DFT results

orthorhombic CuInSe2 (Ima2), Ima2 atomic arrangement by HSE06 hybrid DFT (remark: doubtful: it includes the strain energy of another functional's geometry) => relative energy E_rel (reference: P-4m2 ordering) 32.31 meV per atom
HgCdSeTe (Pmm2), Pmm2 order with 67% unlike pairs by Stillinger-Weber (force field) => relative energy E_rel (reference: P-4m2 ordering) -1.566 meV per atom
Cd4S2SeTe (Pmm2) by DFT (PBEsol) => relative energy E_rel (reference: P-4m2 ordering) -3.115 meV per atom
tetragonal As2BaCdCs2 (I4mm) by DFT (PBEsol) => relative energy E_rel (reference: P-4m2 ordering) 16.59 meV per atom
Rb2CaMgSb2 (Ima2) by HSE06 hybrid DFT => relative energy E_rel (reference: P-4m2 ordering) 3.365 meV per atom
cubic CuGaS2 (F-43m) by BEEF-vdW (remark: doubtful: it includes the strain energy of another functional's geometry) => relative energy E_rel (reference: P-4m2 ordering) 91.76 meV per atom
tetragonal ordered HgS0.25Se0.5Te0.25 (I-42m) by SCAN+rVV10 (remark: doubtful: it includes the strain energy of another functional's geometry) => relative energy E_rel (reference: P-4m2 ordering) 1.370 meV per atom
orthorhombic ordered In0.75Ga0.25Sb (I212121) by r2SCANh (remark: doubtful: it includes the strain energy of another functional's geometry) => relative energy E_rel (reference: P-4m2 ordering) -5.027 meV per atom
orthorhombic ordered Zr0.5Ti0.5MnCo (C2221) by r2SCAN meta-GGA (remark: doubtful: it includes the strain energy of another functional's geometry) => relative energy E_rel (reference: P-4m2 ordering) -41.78 meV per atom
CsK3S2 (Ibam) by WC (remark: doubtful: it includes the strain energy of another functional's geometry) => relative energy E_rel (reference: P-4m2 ordering) -9.501 meV per atom
La2RhPdB2N2 (C2) by HSE06 hybrid DFT (remark: doubtful: it includes the strain energy of another functional's geometry) => relative energy E_rel (reference: P-4m2 ordering) -8.735 meV per atom
orthorhombic ordered InP0.25As0.25Sb0.5 (Pmm2) by PET-OMat-S (machine-learned potential) => relative energy E_rel (reference: P-4m2 ordering) -2.712 meV per atom
tetragonal ordered NiS0.5Se0.5 (P42/mcm) by SCAN (remark: doubtful: it includes the strain energy of another functional's geometry) => relative energy E_rel (reference: P-4m2 ordering) -4.736 meV per atom
VNi2Si3 (Fmmm) by PBEsol+SOC (remark: doubtful: it includes the strain energy of another functional's geometry) => relative energy E_rel (reference: P-4m2 ordering) 51.77 meV per atom
monoclinic As2Ga4NP (C2) by PET-OMAD-S (machine-learned potential) => relative energy E_rel (reference: P-4m2 ordering) -3.635 meV per atom
orthorhombic ordered MgS0.25Se0.5Te0.25 (C222), C222 atomic arrangement by SCAN (remark: doubtful: it includes the strain energy of another functional's geometry) => relative energy E_rel (reference: P-4m2 ordering) -3.336 meV per atom